Simulation summary

Ti2ScB4C (R-3m, No. 166); PBEsol; resistivity ρ at 300 K 9 uOhm cm
BeZrB (P63/mmc, No. 194); r²SCAN; resistivity ρ at 300 K 14 uOhm cm
beta′-AgMg; r²SCAN; resistivity ρ at 300 K 4 uOhm cm [experimental value: resistivity = 4.873 μΩ cm]
BiSn2Rh3 (P-62m, No. 189); r²SCAN; resistivity ρ at 300 K 17 uOhm cm
Be2Ti3C4 (R-3m, No. 166); r²SCAN; resistivity ρ at 300 K 12 uOhm cm
ZrN (P63/mmc); r²SCAN; resistivity ρ at 300 K 31 uOhm cm [experimental value: ZrN (rock-salt, Fm-3m): resistivity = 13.6 μΩ cm (bulk, approximate)]